| compound | system | method | remark | C–H distance in the transition state, breaking bond [Å] | imaginary frequency of the transition state (magnitude, rigid slab) [1/cm] | net Bader charge of the adsorbate at the transition state [e] | ZPE(TS) − ZPE(reactant state) [eV] |
|---|---|---|---|---|---|---|---|
| H abstraction from CH3CH2OH* forming CH2CH2OH* and H* on Ir(111) functionalized with 3.1 acac per nm² | 1.61 nm² cell, acac: acetylacetonate | rev-vdW-DF2 | the layer has a lower arrangement that the search missed; the layer rearranges into a higher form than its reference, and a lower one may exist; the search may have missed a lower arrangement of the layer | 1.41 | 830 | 0.10 | -0.14 |